a free-standing (010) film of 3 cation layers cut from brookite (Pbca) TiO2 (indexed on a 9.2 × 5.4 × 5.1 Å cell, bare) was studied in LDA on r2SCAN+rVV10 geometries (remark: not checked against measurements; these methods wrongly put other TiO2 phases below rutile), where its energy relative to the bulk rutile (P42/mnm) phase equals 533.5 meV per cation and its energy of the crystal that it was cut from relative to the bulk rutile (P42/mnm) phase equals -31.7 meV per cation.